Computed values

Task: estimate the LC-ωPBE-D3(BJ)/SMD//B3LYP-D4 with no outer waters result for the substitution of CHN4⁻ for H2O in aqueous [Fe(H2O)6]³⁺ to form [Fe(CH2N4)(OH)(H2O)4]²⁺ (ligand, in any protonation state: tetrazolate) (remark: the same calculation in ωB97M-V/SMD missed its lab check; the method's mean absolute error on like measurements is 8.8 log units).
Answer: log K for binding at 25 °C 15.7

Q: What does PBE0-D3(BJ)/SMD//B3LYP-D4 with 12 explicit outer waters give for the reaction [GaF5(H2O)]²⁻ + F⁻ ⇌ [GaF6]³⁻ + H2O in aqueous solution (remark: the same calculation in ωB97M-V/SMD missed its lab check; the method's mean absolute error on like measurements is 2.2 log units)?
A: The log K for binding at 25 °C is -0.5.

Task: estimate the r2SCAN-D4/SMD//B3LYP-D4 with 12 explicit outer waters result for the aqueous equilibrium [La(H2O)9]³⁺ + NH3 ⇌ [La(NH3)(H2O)7]³⁺ + 2 H2O (remark: the same calculation in ωB97M-V/SMD missed its lab check; the method's mean absolute error on like measurements is 1.9 log units).
Answer: log K for binding at 25 °C 0.3

Task: estimate the r2SCAN-D4/SMD//B3LYP-D4 with 12 explicit outer waters result for the reaction [Fe(H2O)6]³⁺ + C4H4O5²⁻ ⇌ [Fe(C4H4O5)(H2O)4]⁺ + 2 H2O in aqueous solution (ligand, in any protonation state: L-malate) (remark: the same calculation in ωB97M-V/SMD missed its lab check; the method's mean absolute error on like measurements is 1.9 log units).
Answer: log K for binding at 25 °C 13.7

Q: What does LC-ωPBE-D3(BJ)/SMD//B3LYP-D4 with no outer waters give for the aqueous equilibrium [Ca(H2O)9]²⁺ + NO3⁻ ⇌ [Ca(NO3)(H2O)6]⁺ + 3 H2O (ligand, in any protonation state: nitrate) (remark: the same calculation in ωB97M-V/SMD missed its lab check; the method's mean absolute error on like measurements is 8.8 log units)?
A: The log K for binding at 25 °C is 7.1.

Task: estimate the DLPNO-CCSD(T)/CBS//B3LYP-D4 plus ωB97M-V/SMD solvation with no outer waters result for the reaction [Ag(H2O)5]⁺ + I⁻ ⇌ [AgI(H2O)] + 4 H2O in aqueous solution (remark: the same calculation in ωB97M-V/SMD missed its lab check; the method's mean absolute error on like measurements is 9.5 log units; a structure keeps a stray imaginary mode).
Answer: log K for binding at 25 °C 17.2

Task: estimate the PBE0-D3(BJ)/SMD//B3LYP-D4 with no outer waters result for [Cd(NO3)(H2O)5]⁺(aq) + NO3⁻(aq) ⇌ [Cd(NO3)2(H2O)4](aq) + H2O (ligand, in any protonation state: nitrate) (remark: the same calculation in ωB97M-V/SMD missed its lab check; the method's mean absolute error on like measurements is 8.8 log units).
Answer: log K for binding at 25 °C 0.9

Q: What does ωB97M-V/C-PCM//B3LYP-D4 with no outer waters give for the substitution of C5H8NO2⁻ for H2O in aqueous [Al(H2O)6]³⁺ to form [Al(C5H9NO2)(OH)(H2O)4]²⁺ (ligand, in any protonation state: L-prolinate) (remark: the same calculation in ωB97M-V/SMD missed its lab check)?
A: The log K for binding at 25 °C is 31.3.

Q: What does ωB97M-V/SMD//B3LYP-D4 with 12 explicit outer waters give for the binding of the C2H2N3⁻ anion to [Ni(H2O)6]²⁺ yielding [Ni(C2H2N3)(H2O)5]⁺ + H2O in water (ligand, in any protonation state: 1,2,3-triazole) (remark: this method missed its lab check; the method's mean absolute error on like measurements is 1.8 log units)?
A: The log K for binding at 25 °C is 5.8 and the Δ_rG⦵(25 °C) is -33.1 kJ mol⁻¹.

Task: estimate the PBE0-D3(BJ)/SMD//B3LYP-D4 with 12 explicit outer waters result for the formation of [Ga(HCO3)(OH)(H2O)4]⁺ and H2O from [Ga(H2O)6]³⁺ and CO3²⁻ in aqueous solution (ligand, in any protonation state: carbonate) (remark: the same calculation in ωB97M-V/SMD missed its lab check; the method's mean absolute error on like measurements is 2.2 log units).
Answer: log K for binding at 25 °C 11.2

Q: What does r2SCAN-D4/SMD//B3LYP-D4 with no outer waters give for the binding of the HO2⁻ anion to [Ru(HO2)(H2O)5]²⁺ yielding [Ru(HO2)2(H2O)4]⁺ + H2O in water (ligand, in any protonation state: peroxide) (remark: the same calculation in ωB97M-V/SMD missed its lab check; the method's mean absolute error on like measurements is 8.8 log units)?
A: The log K for binding at 25 °C is 26.1.

Q: What does ωB97M-V/SMD//B3LYP-D4 with no outer waters give for the aqueous equilibrium [Al(H2O)6]³⁺ + C6H5O7³⁻ ⇌ [Al(C6H5O7)(H2O)3] + 3 H2O (ligand, in any protonation state: citrate) (remark: this method missed its lab check; the method's mean absolute error on like measurements is 8.1 log units)?
A: The log K for binding at 25 °C is 35.5 and the Δ_rG⦵(25 °C) is -202.5 kJ mol⁻¹.

Task: estimate the r2SCAN-D4/SMD//B3LYP-D4 with 12 explicit outer waters result for the binding of the C2H2N3⁻ anion to [Mn(H2O)6]²⁺ yielding [Mn(C2H2N3)(H2O)5]⁺ + H2O in water (ligand, in any protonation state: 1,2,4-triazole) (remark: the same calculation in ωB97M-V/SMD missed its lab check; the method's mean absolute error on like measurements is 1.9 log units).
Answer: log K for binding at 25 °C 3.8

Q: What does ωB97M-V/C-PCM//B3LYP-D4 with no outer waters give for [Co(NH3)(H2O)5]^2+ + NH3 <=> [Co(NH3)2(H2O)4]^2+ + H2O (aqueous) (remark: the same calculation in ωB97M-V/SMD missed its lab check)?
A: The log K for binding at 25 °C is 3.8.

Task: estimate the r2SCAN-D4/SMD//B3LYP-D4 with 12 explicit outer waters result for the formation of [Ru(H2P2O7)(H2O)5]⁺ and H2O from [Ru(H2O)6]³⁺ and H2P2O7²⁻ in aqueous solution (ligand, in any protonation state: pyrophosphate) (remark: the same calculation in ωB97M-V/SMD missed its lab check; the method's mean absolute error on like measurements is 1.9 log units).
Answer: log K for binding at 25 °C 4.8

Q: What does LC-ωPBE-D3(BJ)/SMD//B3LYP-D4 with no outer waters give for the substitution of C3H3N2⁻ for H2O in aqueous [Au(H2O)4]³⁺ to form [Au(C3H4N2)(OH)(H2O)2]²⁺ (ligand, in any protonation state: pyrazole) (remark: the same calculation in ωB97M-V/SMD missed its lab check; the method's mean absolute error on like measurements is 8.8 log units)?
A: The log K for binding at 25 °C is 54.4.